Simulation summary

compound, method, remark, result
a-Ga0.16In0.15Ge0.3Se0.39, DFT-r2SCAN, a learned potential made the glass, static dielectric constant 23.5
a-Ge0.23As0.17Se0.6, r2SCAN with HSE06's shift, "a learned potential made the glass; this method failed a lab check: Tauc gap, between like materials", calculated Tauc gap 1.58 eV
a-Sn0.79Al0.16W0.05O1.97, DFT-r2SCAN, a learned potential made the glass, static dielectric constant 14.6
a-In0.4Sn0.23Zn0.23W0.14O1.71, r2SCAN with HSE06's shift, a learned potential made the glass, calculated Tauc gap 2.98 eV; refractive index at 633 nm 2.057
a-Zr0.62Hf0.2Si0.18O2, r2SCAN with HSE06's shift, a learned potential made the glass, calculated Tauc gap 5.23 eV; refractive index at 633 nm 2.081
W0.73Ni0.27 metallic glass, DFT-r2SCAN, a learned potential made the glass, density 16.90 g/cm³; mean coordination 12.6; mean bond length 2.772 Å; formation energy 0.295 eV/atom
a-Ge0.22Si0.2Sb0.28Te0.3, r2SCAN with HSE06's shift, "a learned potential made the glass; this method failed a lab check: Tauc gap, between like materials", calculated Tauc gap 0.553 eV
a-Hf0.9Al0.1O1.95, r2SCAN+rVV10, a learned potential made the glass, density 8.974 g/cm³; Young's modulus 149 GPa; mean coordination of the cations 6.26; mean bond length 2.085 Å; formation energy -3.68 eV/atom
a-Ge0.18Sb0.29Te0.53, r2SCAN with HSE06's shift, a learned potential made the glass, refractive index at 1550 nm 4.922
a-Ge0.33Se0.27S0.4, DFT-r2SCAN, a learned potential made the glass, static dielectric constant 6.91
amorphous Al63La37 oxide, DFT-r2SCAN, a learned potential made the glass, static dielectric constant 15.1
a-Zn0.46In0.26Hf0.15Ga0.13O1.345, r2SCAN+rVV10, a learned potential made the glass, density 6.754 g/cm³; Young's modulus 114 GPa; mean coordination of the cations 4.96; mean bond length 2.052 Å; formation energy -2.09 eV/atom
"a-SiMgOxNy (Si:Mg = 79:21, O:N = 84:16)", r2SCAN with HSE06's shift, a learned potential made the glass, calculated Tauc gap 5.81 eV; refractive index at 633 nm 1.600
amorphous Zr55Ni35N10, DFT-r2SCAN, a learned potential made the glass, density 7.181 g/cm³; mean coordination 11.6; mean bond length 2.873 Å; formation energy -0.546 eV/atom
"a-Si–N (52 at.% Si and 48 at.% N, mass density 2.875 g cm⁻³)", r2SCAN+rVV10, a learned potential made the glass, Young's modulus 225 GPa; mean bond length 1.861 Å; formation energy -0.799 eV/atom; pressure -3.1 GPa
a-Y0.66Nb0.28Ti0.06O1.81, r2SCAN+rVV10, a learned potential made the glass, density 5.137 g/cm³; Young's modulus 111 GPa; mean coordination of the cations 6.43; mean bond length 2.208 Å; formation energy -3.55 eV/atom
amorphous Pb23Te77 oxide, r2SCAN with HSE06's shift, a learned potential made the glass, calculated Tauc gap 3.59 eV; refractive index at 633 nm 2.214
a-Si0.46Se0.54, DFT-r2SCAN, a learned potential made the glass, static dielectric constant 7.50
a-Al0.7Si0.25Zr0.05O1.65, r2SCAN with HSE06's shift, a learned potential made the glass, calculated Tauc gap 6.06 eV; refractive index at 633 nm 1.642
a-Y0.92Hf0.08O1.54, r2SCAN with HSE06's shift, a learned potential made the glass, calculated Tauc gap 5.29 eV; refractive index at 633 nm 2.002
amorphous Sb19Ge12Te69, r2SCAN+rVV10, a learned potential made the glass, density 5.693 g/cm³; Young's modulus 20.2 GPa; mean coordination 2.59; mean bond length 2.805 Å; formation energy 0.0301 eV/atom
a-Zr0.41Hf0.32La0.27O1.865, r2SCAN+rVV10, a learned potential made the glass, density 6.921 g/cm³; Young's modulus 117 GPa; mean coordination of the cations 6.59; mean bond length 2.235 Å; formation energy -3.72 eV/atom
amorphous Hf39Ta31Y30 oxide, DFT-r2SCAN, a learned potential made the glass, static dielectric constant 19.1
a-In0.47Zn0.31Sn0.22O1.46, DFT-r2SCAN, a learned potential made the glass, static dielectric constant 15.1